Simulation summary

Compound; Space group; System; Functional; Remark; Result
an extra O atom in amorphous Ta2N; -; in one cell, at the most stable site, with nearby atoms Ta 2.07, Ta 2.11, Ta 2.12, Ta 2.14 Å away, without zero-point energy; r²SCAN; "not checked against measurements; the glass itself settled at a site, which makes this unsure; a learned potential made the glass"; solution energy per atom at the energetically most favourable site, relative to spin-triplet O2(g) -4.28 eV
thermal ALD of Ru on the Ru(10-15) surface from bis(cyclopentadienyl)ruthenium and H2O; -; doses: 10 Pa for 2 s then 100 Pa for 10 s, with 5 s purges; a mean-field microkinetic model on r²SCAN+rVV10//rev-vdW-DF2 (worse than guessing on published processes); "this model missed its lab check; every site acts as a step edge in the model; the precursor already loosens a ligand as it lands; the model has no sink for the precursor's carbon, so any that stays limits growth; no sign that the precursor is stable"; highest temperature of the ALD window, scanned from 50 to 400 °C 400 °C
otherwise H-covered Si(001)-2×1 with rebonded SB steps; -; reaction AsH3(g) → AsH2* + H* (dissociative adsorption) at two neighbouring rebonded atoms at a step's foot (bare Ge and bare Ge), 4.73 nm² cell; transition-state theory on HSE06-D3(BJ)//r²SCAN+rVV10; r2SCAN+rVV10 missed its lab check on barriers; "log10 of the rate constant in s⁻¹ from the adsorbed state at 400 °C 11.5; log10 of the rate constant in s⁻¹ from the adsorbed state at 600 °C 11.6; log10 of the rate constant in s⁻¹ from the adsorbed state at 800 °C 11.7; log10 of the rate constant in s⁻¹ from the adsorbed state at 1000 °C 11.7"
hexagonal wurtzite Al0.75Sc0.25N with a cation-site Hf fraction of 8.33% and an anion-site C fraction of 8.33%; -; zero stress, single Al32Sc12Hf4C4N44 SQS, monodomain state; LDA; the same calculation in r2SCAN+rVV10 missed its lab check; "piezoelectric coefficient d33 26.6 pm/V; piezoelectric coefficient d31 -9.5 pm/V; piezoelectric coefficient d15 -2.3 pm/V; d33,f of a substrate-clamped film along the c axis 13.92 pm/V"
Al-doped polar orthorhombic ZrO2 (Pca2₁) with Al on 6.25% of cation sites and charge-compensating vacancies on 1.56% of O sites; -; single-domain (111) epitaxial film at 0% in-plane biaxial strain, single Zr30Al2O63 SQS, 1 ∥ long axis, 3 ∥ polarization defined relative to the fluorite phase; r²SCAN+rVV10; functionals disagree widely; "frozen-ion piezoelectric constant e33 0.55 C/m2; ion-relaxation contribution to e33 -2.07 C/m2"
OH-terminated α-cristobalite SiO2(101) bearing 4.9 single Si–OH groups per square nanometer; -; "O atom (in a molecule with no bond to the surface; bonded to C; accepting 2 H bonds from O) of intact adsorbed CF3COOH, θ = 0.61 nm⁻²"; PBEsol ΔSCF on r²SCAN+rVV10 geometries; its lab check passed, but had no case like this; "O 1s BE (vs. E_vac of the adsorbate-free surface, one-point calibration to experiment) 538.89 eV; O 1s relative binding energy (substrate line set to zero) 0.95 eV"
an N vacancy near the interface of SiO2 on Si3N4; -; 3.6 Å into the amorphous Si3N4 from interface 2, at a site bonded to 3 Si; HSE06; "one site in one model; the glass itself may hold the carrier; this method missed its lab check"; "vertical charge transition level above the VBM of amorphous Si3N4 (charge -2 → -1) 2.63 eV; relaxation energy after the vertical transition from charge -2 to -1 1.16 eV; ΔQ = (Σ mi ΔR_i²)^½ between charge states -1 and -2 2.9 amu^½ Å"
amorphous In-Ga oxide (In:Ga = 1:5); -; "H atom (neighbours Ga at 1.66 Å (which has 5 O), In at 2.29 Å (6 O); nearest O at 2.43 and 2.48 Å) at interstitial H (charge -1; as H on metal; nearest metals Ga at 1.7 Å, In at 2.3 Å, Ga at 2.5 Å, In at 2.8 Å and In at 3.1 Å)"; HSE06 on r²SCAN geometries; "such values missed their lab check, which had only other elements; a learned potential made the glass; usually not the lowest form at this charge"; "²H QCC (C_Q) 0.053 MHz; EFG tensor asymmetry 0.38"
low-density a-InGaZnO4 model with ρ = 4.75 g·cm⁻³; -; "O atom (bonded to 1 In, 2 Ga and 1 Zn; to 1 In and 2 Ga without the defect; 2.83 Å from the defect) at interstitial H (charge -1; as H on metal; nearest metals Ga at 1.6 Å, In at 2.9 Å, Zn at 2.9 Å, In at 3.1 Å and Zn at 3.1 Å)"; r²SCAN; "such values missed their lab check; a learned potential made the glass; the structure isn't a minimum in HSE06; usually not the lowest form at this charge; includes a lasting rearrangement of the glass"; "C_Q(¹⁷O) 3.49 MHz; EFG tensor asymmetry 0.58"
MoPt; Pmma, no. 51; -; r²SCAN (VASP); not checked against measurements; "ballistic conductance per unit area across the (111) plane 0.838 ×10¹⁵ S/m²; direction-averaged specific Sharvin conductance 0.750 ×10¹⁵ S/m²"
second transition state in the aqueous cleavage of the Si-O bond of Si(CH3)3-OSiH3 (a cluster model of a low-k organosilicate) by water (helped by H2SO4); -; "3 further explicit waters, etchant at 1 mol/L, its parts already together, associative path; at this point: Si-O breaks and H transfer"; B3LYP-D4/C-PCM; -; "Si–O(leaving group) distance 2.288 Å; magnitude of the imaginary wavenumber 66 cm⁻¹"
CH3C(a) → CH2C(a) + H(a) on the Si-terminated (10-12) face of TaSi2; -; -; optB88-vdW//rev-vdW-DF2; not checked against measurements; ΔE_rxn (species adsorbed separately) 0.19 eV
CaZnPb; P63/mmc, no. 194; r2SCAN-optimized geometry; r²SCAN; -; "a-axis ρ₀λ figure of merit in the constant-mean-free-path approximation 83.5 ×10⁻¹⁶ Ω m²; (ρ₀λ)_c, constant mean free path 352 ×10⁻¹⁶ Ω m²; ρλ product (constant mean free path, from the direction-averaged conductivity) 112 ×10⁻¹⁶ Ω m²"
amorphous WO3 with 4.1 OH per nm² (a model of tungsten's native oxide); -; "HfCl4 adsorbed on a full inhibitor layer of bis(dimethylamino)dimethylsilane (bound by SiMe2(NMe2)2 + 2 H* → SiC4H13N* + C2H7N; 2.0 per nm²), 1.46 nm² cell, gas at 10 Pa"; transition-state theory on ωB97M-V//r²SCAN+rVV10; "not checked against measurements; one patch of a glass that a learned potential made; other bonds change too; with estimated vibrations"; log10 of the equilibrium fractional coverage by the intact molecule at 250 °C, ignoring reactions -0.1
an isolated pair of neutral Fe and Ta atoms; -; lowest electronic state found, head-on collision, by centre-of-mass energy; scalar-relativistic r²SCAN; "not checked against measurements; lacks spin-orbit coupling, which matters here"; "closest-approach distance at 1 eV 1.555 Å; closest-approach distance at 3 eV 1.501 Å; closest-approach distance at 10 eV 1.388 Å; closest-approach distance at 30 eV 1.236 Å; closest-approach distance at 100 eV 1.032 Å"
Ti3B4; Immm; r2SCAN structure, axes a < b < c; r²SCAN; -; "a-axis ρ₀λ figure of merit in the constant-mean-free-path approximation 8.60 ×10⁻¹⁶ Ω m²; product of bulk resistivity and electron mean free path for current along b, with constant mean free path 19.5 ×10⁻¹⁶ Ω m²; (ρ₀λ)_c, constant mean free path 21.4 ×10⁻¹⁶ Ω m²; ρλ product (constant mean free path, from the direction-averaged conductivity) 14.0 ×10⁻¹⁶ Ω m²"
MoCl5 adsorbate on a fluorinated m-ZrO2(-111) slab, 18.0 F atoms/nm²; -; molecular adsorption, coverage 0.75 nm⁻²; HSE06-D3//r²SCAN+rVV10; "not checked against measurements; the surface is metastable, as it has a lower form; a bond of the surface opens"; Ead (negative values indicate attraction to the surface) -0.98 eV
amorphous oxide of In and Zn in the atomic ratio 5:1; -; "H atom (of a hydroxyl; nearest O at 0.982 and 1.85 Å; its O has Zn at 2.06 Å (which has 4 O), In at 2.23 Å (6 O), In at 2.28 Å (5 O)) at interstitial H (charge +1; as a hydroxyl; nearest metals In at 2.4 Å, Zn at 2.5 Å, In at 2.6 Å, Zn at 2.9 Å and In at 3.2 Å)"; r²SCAN; "such values missed their lab check, which had only other elements; a learned potential made the glass"; "²H QCC (C_Q) 0.247 MHz; EFG tensor asymmetry 0.06"
SiGe (F-43m) with Bi on 3.7% of the Si sites (8.7×10²⁰ cm⁻³); -; ordered alloy, periodic array of neutral dopants, at the undoped r2SCAN lattice, no spin-orbit coupling; r²SCAN; not checked against measurements; "shift of the valence band maximum on doping, referenced to the host atomic cores -0.023 eV; unfolded weight at the valence band edge Ev 98 %; Bi character of the VBM 4.0 %; doping-induced conduction band edge shift (aligned at the host cores) -0.073 eV; remaining spectral weight at the bottom of the conduction band 93 %; Bi character of the CBM 4.3 %"
one Na adatom on free-standing monolayer h-BN with a tetravacancy (one N and its three neighbours removed) with O substituted at all 6 rim sites; -; where the adatom comes to rest; r²SCAN+rVV10; -; "q_Bader(Na) 0.82 e; Hirshfeld spin population of Na, N↑ − N↓ 0.24 μ_B; total magnetization 1 μ_B; nearest-neighbour Na–O distance 2.54 Å; nearest-neighbour Na–B distance 2.95 Å"
gaseous LaCp2(SMe); -; -; PBE0-D3(BJ); -; "shortest La-C distance, centre to ligand 2.788 Å; longest La–C distance from central atom to ligand 2.801 Å; coordination bond length La-S, central atom to ligand 2.720 Å; q(La) of the central atom, IAO 1.08 e; net Bader charge on the La center 1.88 e"
an isolated pair of neutral Be and K atoms; -; lowest electronic state found, relative to the separate atoms; scalar-relativistic PBE0; not checked against measurements; "V(r = 2.2 Å) 1.162 eV; V(r = 2.4 Å) 0.651 eV; V(r = 2.6 Å) 0.226 eV; V(r = 2.8 Å) -0.067 eV; V(r = 3 Å) -0.222 eV"
α-Al2O3; R-3c; Cu on Al's site, neutral, 2 unpaired electrons, 1e20 defects/cm³, averaged over directions; PBEsol (partly with r²SCAN force constants) + T-matrix and Boltzmann transport; "the same calculation in r2SCAN missed its lab check; leaves out scattering by the defect's spin or reorientation"; "κ_lat at 300 K with boundary scattering (L = 20 nm) 11.5 W/mK; κ_lat at 300 K with boundary scattering (L = 100 nm) 18.5 W/mK; κ_lat at 300 K with boundary scattering (L = 1000 nm) 26.9 W/mK"
slab of Si(100)-(2×1) with one NH2 and one H bonded to every dimer, NH2 lining one side of the row and H the other; -; etch step (*Si)2(*SiH)Si(NH2) + HF(g) → (*Si)2SiF(NH2) + *SiH2 (HF breaking the Si-Si dimer bond), 1.18 nm² supercell; r²SCAN+rVV10; "this method missed its lab check on barriers; a higher saddle may lie on the way"; "activation energy from the adsorbed state 1.70 eV; transition-state energy relative to the separated reactants 0.90 eV; back-reaction barrier 2.46 eV"
dissociative electron attachment to gas-phase AlH(NH2)2 yielding H⁻ and Al(NH2)2; -; -; B2GP-PLYP-D3(BJ)//ωB97X-D3(BJ); not checked against measurements; thermodynamic threshold (T = 0 K) 3.13 eV
reaction 3 IrF6(g) + 19/2 SiH3N(CH3)2(g) → Ir3Si5(s) + 9/2 SiF4(g) + 19/2 HN(CH3)2(g) + 19/2 H2(g); -; -; rev-vdW-DF2; this method missed its lab check, putting depositions too far uphill; "E_elec(products) − E_elec(reactants) -44.39 eV; Gibbs reaction energy at 200 °C, all gases at 1 bar each -49.68 eV; Gibbs reaction energy at 300 °C, all gases at 1 bar each -50.84 eV; Gibbs reaction energy at 400 °C, all gases at 1 bar each -51.99 eV"
attack of H3PO4(aq) that breaks the Si–N bond of Si(NH2)2F-N(SiH3)2 (a cluster representing silicon nitride); -; explicit solvation by 3 further H2O, 1 mol dm⁻³ etchant, by an associative mechanism; LC-ωPBE-D3(BJ)/SMD//B3LYP-D4; "this method missed its lab check; the change with temperature is unreliable; probably overstates the barrier, as another protonated group would leave first; ωB97M-V's Si-N barriers are far below those from measured etch rates"; "common logarithm of the transition-state theory (TST) rate per bond per second in 1 molar etchant at 80 °C 6.4; common logarithm of the transition-state theory (TST) rate per bond per second in 1 molar etchant at 160 °C 7.0"
NiAl; Pm-3m, no. 221; B interstitial (B_i), energetically preferred site, surrounded by 2 Ni and 4 Al, B chemical potential from rhombohedral α-B; r²SCAN; not checked against measurements; energy of solution ΔE_sol (ZPE not included) 2.94 eV
isolated neutral Cu–Pd diatomic system; -; lowest electronic state found, relative to the separated-atom limit; scalar-relativistic LDA; not checked against measurements; "V(r = 0.7 Å) 586.3 eV; V(r = 0.8 Å) 345.1 eV; V(r = 0.9 Å) 211.5 eV; V(r = 1 Å) 131.4 eV; V(r = 1.1 Å) 81.62 eV; V(r = 1.2 Å) 50.38 eV"
SiCl2 adsorbed on Si-terminated PtSi(011) (axes b < a < c); -; -; r²SCAN+rVV10//rev-vdW-DF2; the same calculation in rev-vdW-DF2 missed its lab check; "adsorption energy, with more negative values meaning stronger binding -2.44 eV; energy of formation from HCl(g), SiH4(g) and H2(g) -2.35 eV"
gaseous Ta(NtBu)H(NEt2)2; -; -; PBE0-D3(BJ); -; "dipole moment 2.87 D; HOMO level -6.24 eV; computed HOMO–LUMO gap 5.92 eV; vibrational zero-point energy 1078.9 kJ mol⁻¹; S°(298 K) 661 J/(mol K); harmonic vibrational frequency of the most intense IR band 1344 cm⁻¹"
the reaction Mo(N(CH3)2)4* → Mo(N(CH3)2)3* + N(CH3)2* on Mo(110) precovered with 4.6 O per nm²; -; 1.75 nm² cell; optB88-vdW//rev-vdW-DF2; "the same calculation in rev-vdW-DF2 missed its lab check on clean surfaces' barriers; the barrier may be too high, as the path starts above the reactants' lowest state; the saddle has no imaginary mode on a rigid slab"; "ETS − EIS, with the adsorbed reactant as initial state 0.35 eV; saddle-point energy with respect to the gaseous reactant -3.24 eV; transition-state energy relative to that on the clean surface, both referenced to the gas phase 0.70 eV"